According to DFT (PBEsol), Ag2MgGeSeTe3 [Cm] (remark: without LO-TO splitting) has a top zone-centre optical mode of 253 1/cm.

At the DFT (PBEsol) level, tetragonal RbLiCl2 [P4/nmm] (+2.4% uniaxial strain along [001], other dimensions held) (remark: without LO-TO splitting) shows a top zone-centre optical mode of 382 1/cm.

At the MACE-MPA-0 (machine-learned potential) level, tetragonal Ba3Tl2O6 [I4/mmm] (remark: without LO-TO splitting) shows a top zone-centre optical mode of 459 1/cm.

At the DFT (PBEsol) level, tetragonal Ca2InGaN2 [P4mm] (remark: without LO-TO splitting) shows a top zone-centre optical mode of 692 1/cm.

According to DFT (PBEsol), hexagonal HfZr2 [P6/mmm] (-1.5% biaxial strain in the (0001) plane) (remark: without LO-TO splitting) has a top zone-centre optical mode of 175 1/cm.

According to DFT (PBEsol), SrMgBeN2 [I4mm] (remark: without LO-TO splitting) has a top zone-centre optical mode of 1235 1/cm.

At the rVV10 level, monoclinic RbHI2 [C2/c] (on the lattice of CsHI2) (remark: without LO-TO splitting) shows a top zone-centre optical mode of 779 1/cm.

At the PET-OMat-S (machine-learned potential) level, tetragonal Ti5WSb2 [P-4m2] (remark: without LO-TO splitting) shows a top zone-centre optical mode of 317 1/cm.

According to DFT (r2SCAN), GaAl3AsSb3 [Amm2] (remark: without LO-TO splitting) has a top zone-centre optical mode of 353 1/cm.

At the DFT (PBEsol) level, orthorhombic Au4CuSi [Cmmm] (remark: without LO-TO splitting) shows a top zone-centre optical mode of 226 1/cm.

According to MACE-MPA-0 (machine-learned potential), rhombohedral Ti2SbS [R3m] (remark: without LO-TO splitting) has a top zone-centre optical mode of 266 1/cm.

At the DFT (PBEsol) level, tetragonal AlMo7 [P4/mmm] (remark: without LO-TO splitting) shows a top zone-centre optical mode of 325 1/cm.

At the DFT (PBEsol) level, tetragonal Ta2WB2 [P4/mbm] (remark: without LO-TO splitting) shows a top zone-centre optical mode of 610 1/cm.

According to hybrid DFT (HSE06), Au3Ge [Pm-3m] (remark: without LO-TO splitting) has a top zone-centre optical mode of 121 1/cm.

According to DFT (r2SCAN), Ga2Al5As2Sb5 [R3m] (+1.2% uniaxial strain along [0001]) (remark: without LO-TO splitting) has a top zone-centre optical mode of 356 1/cm.

At the DFT-LDA level, orthorhombic Ga3AlAsSb3 [Pmm2] (remark: without LO-TO splitting) shows a top zone-centre optical mode of 337 1/cm.

According to DFT (PBEsol), Fe3Ag3O4 [R-3m] (on the lattice of Ag3Au3O4) (remark: without LO-TO splitting) has a top zone-centre optical mode of 541 1/cm.

According to DFT (r2SCAN), LiAgGa2S4 [I-42m] (+2.4% biaxial strain in the (001) plane, other dimensions held) (remark: without LO-TO splitting) has a top zone-centre optical mode of 353 1/cm.

According to DFT (r2SCAN), hexagonal Hf3Co2In3 [P-62m] (remark: without LO-TO splitting) has a top zone-centre optical mode of 211 1/cm.

According to HISS, Pd2AgZn [Fm-3m] (at 8 GPa) (remark: without LO-TO splitting) has a top zone-centre optical mode of 217 1/cm.

At the GFN1-xTB (tight binding) level, trigonal GaAl3As3Sb [P3m1] (+1.2% biaxial strain in the (0001) plane) (remark: without LO-TO splitting) shows a top zone-centre optical mode of 385 1/cm.

At the PET-MAD-S 1.6 (machine-learned potential) level, tetragonal LaAuSb2 [P4/nmm] (remark: without LO-TO splitting) shows a top zone-centre optical mode of 134 1/cm.

At the DFT (PBEsol) level, arsenopyrite FeAsS (at 1.5 GPa) (remark: without LO-TO splitting) shows a top zone-centre optical mode of 477 1/cm.

At the hybrid DFT (HSE06) level, tetragonal BaCu2BP [I4mm] (remark: without LO-TO splitting) shows a top zone-centre optical mode of 416 1/cm.